crystal; space group; case; functional; nearest-neighbor distance of Mg in bulk, q = -2 [Å]; Lowdin charge of Mg, bulk defect in charge state -2 [e]
SiC; P6₃mc; Si-site Mg at an a-type TED, 4H polytype, b = 1/3⟨11-20⟩, line direction [0001], slip plane (1-100), lowest-energy core found, defect spacing 10.1 Å along the line; DFT (r2SCAN); 2.09; 1.58